Ca4HgPb2 [No. 166] by PBEsol+D3(BJ) → formation energy -0.7 eV per atom
ScAuSn [No. 187] by hybrid DFT (HSE06) (remark: doubtful: it includes the strain energy of another functional's geometry) → formation energy -0.7 eV per atom
InNi8CuSn2 [No. 156] by AM05 (remark: doubtful: it includes the strain energy of another functional's geometry) → formation energy -0.1 eV per atom
LuV4Cu3O12 [No. 204] by DFT (LDA) (remark: doubtful: it includes the strain energy of another functional's geometry) → formation energy -2.4 eV per atom
Co3Ni2Cu2 [No. 160] by DFT (LDA) (remark: doubtful: it includes the strain energy of another functional's geometry) → formation energy 0.1 eV per atom
Ba5Ga5Al [No. 187] by DFT-PBEsol → formation energy -0.4 eV per atom
Pb2ZrO4 [No. 139] by vdW-DF → formation energy -2.3 eV per atom
Al4ZrHfO10 [No. 38] by DFT-PBEsol → formation energy -3.2 eV per atom
Sc3GeN2 [No. 194] by DFT (r2SCAN) → formation energy -1.7 eV per atom
Ni4Al5 [No. 2] by BEEF-vdW → formation energy -0.5 eV per atom
V9Ir [No. 12] by SG4 → formation energy -0.2 eV per atom
BaCaBiF [P4/nmm] by PET-MAD-S 1.6 (machine-learned potential) → formation energy -2.3 eV per atom